According to r2SCAN+rVV10, the etch step (*N)2(*NH)Si(OCH3) + H2O(g) → (*N)2Si(OCH3)(OH)···*NH2 (H2O adding across the Si-N back bond (to *NH)) on β-Si3N4(0001) with 6.0 NH2 and 6.0 NH per nm² (1.50 nm² cell) has a Si-O distance at the transition state (a bond that the reaction forms) of 1.95 Å, a N-H distance at the transition state (a bond that the reaction forms) of 1.27 Å, a O-H distance at the transition state (a bond that the reaction breaks) of 1.18 Å and a lower bound on the transition state's imaginary frequency of 930 cm-1.
According to r2SCAN+rVV10, the reaction SiMe3(NMe2) → SiMe3* + NMe2* (with further changes of bonds; SiMe3(NMe2) = (dimethylamino)trimethylsilane) on hydroxylated m-HfO2(-111) (2.3 terminal OH/nm², 2.3 bridging OH/nm²) (simulation cell cross-section 1.31 nm²) has a Si-O distance at the transition state (a bond that the reaction forms) of 2.01 Å, a N-Hf distance at the transition state (a bond that the reaction forms) of 2.51 Å, a Si-N distance at the transition state (a bond that the reaction breaks) of 2.03 Å and a lower bound on the transition state's imaginary frequency of 46 cm-1.
At the r2SCAN+rVV10 level, the reaction O-SiMe2(NMe2)* + H2O2 → O-SiMe(NMe2)(OMe)* + H2O (oxidant's insertion; following O-H* + SiMe2(NMe2)2 → O-SiMe2(NMe2)* + HNMe2; the grafted Si is bonded to one O of the surface) on α-cristobalite SiO2(101) with 4.9 single Si-OH groups per nm² (periodic surface cell, 1.63 nm²) (remark: a structure isn't fully relaxed) shows a Si-O distance at the transition state (a bond that the reaction forms) of 1.84 Å, a C-O distance at the transition state (a bond that the reaction forms) of 2.19 Å, a H-O distance at the transition state (a bond that the reaction forms) of 2.05 Å, a Si-C distance at the transition state (a bond that the reaction breaks) of 2.14 Å, a O-O distance at the transition state (a bond that the reaction breaks) of 1.97 Å and a O-H distance at the transition state (a bond that the reaction breaks) of 0.97 Å.
According to r2SCAN+rVV10, the etch step (*Ge)2(*GeH)Si(OH) + H2O(g) + H2O(g) → (*Ge)2Si(OH)2 + *GeH2 + H2O(g) (H2O breaking the Si-Ge dimer bond, with a second H2O as the proton's relay) on hydrogen-passivated Si0.5Ge0.5(100)-2×1 surface with a single H bonded to every dimer atom (fourfold-coordinated Si, initially 1.66 Å from O and 2.39/2.39/2.46 Å from its Ge neighbors, 2.46 Å bond dissociates, 1.22 nm² simulation cell) (remark: one random arrangement of the alloy) has a Si-O distance at the transition state (a bond that the reaction forms) of 1.78 Å, a O-H distance at the transition state (a bond that the reaction forms) of 1.37 Å, a Ge-H distance at the transition state (a bond that the reaction forms) of 2.40 Å, a O-H distance at the transition state (a bond that the reaction breaks, shorter of two) of 0.99 Å, a O-H distance at the transition state (a bond that the reaction breaks, longer of two) of 1.08 Å and a Si-Ge distance at the transition state (a bond that the reaction breaks) of 3.57 Å.
According to r2SCAN+rVV10, the etch step (*Si)2(*SiH)Si(OH) + H2O(g) + NH3(g) → (*Si)2Si(OH)2 + *SiH2 + NH3(g) (H2O breaking the Si-Si dimer bond, with NH3 as the proton's relay) on mono-H-terminated Si(100)-(2×1) (one H bonded to each dimer atom) (1.18 nm^2 surface supercell) (remark: the saddle covers only part of the step) has a Si-O distance at the transition state (a bond that the reaction forms) of 1.76 Å, a N-H distance at the transition state (a bond that the reaction forms) of 1.09 Å, a Si-H distance at the transition state (a bond that the reaction forms) of 2.88 Å, a O-H distance at the transition state (a bond that the reaction breaks) of 1.53 Å, a N-H distance at the transition state (a bond that the reaction breaks) of 1.02 Å and a Si-Si distance at the transition state (a bond that the reaction breaks) of 2.96 Å.
According to r2SCAN+rVV10, the reaction SiMe2(NMe2)2 → SiMe2(NMe2)* + NMe2* (SiMe2(NMe2)2 = bis(dimethylamino)dimethylsilane) on hydroxylated monoclinic ZrO2(-111), with 4.5 bridging OH per nm² (1.33 nm² cell) has a Si-O distance at the transition state (a bond that the reaction forms) of 1.82 Å, a N-Zr distance at the transition state (a bond that the reaction forms) of 2.44 Å, a Si-N distance at the transition state (a bond that the reaction breaks) of 2.15 Å and a lower bound on the transition state's imaginary frequency of 65 cm-1.